Calculated properties

r2SCAN meta-GGA predicts that La<sub>3</sub>Au<sub>3</sub>Si<sub>2</sub> (Cmcm, No. 63) has a plasma frequency ω<sub>p</sub> of 2.11 eV, an rms electron group velocity at E<sub>F</sub> of 2.98 ×10⁵ m/s, a figure of merit ρ<sub>0λ</sub> of 34.8 ×10⁻¹⁶ Ω m², a smallest intraband plasma frequency of 1.65 eV, a maximum Drude plasma frequency of 2.55 eV and a ρλ product along the best axis of 25.1 ×10⁻¹⁶ Ω m².
r²SCAN+rVV10 gives C<sub>12</sub>H<sub>12</sub>N<sub>2</sub>O<sub>2</sub>S (P-1, No. 2) a n(N 2p) per atom summed over filled states of 3.2, a barycentre of the filled part of the N 2p band referenced to the valence band edge E<sub>v</sub> of -4.73 eV, a n(S 3p) per atom summed over filled states of 4.3 and a barycentre of the filled part of the S 3p band referenced to the valence band edge E<sub>v</sub> of -1.37 eV.